DFT results

compound; symmetry; case; functional; minimum optical phonon frequency ω_min at the Γ point (imaginary modes negative) [1/cm]
CdHgSTe; P3m1; [0001] axis strained uniaxially by +0.5%; Stillinger-Weber (force field); 55.72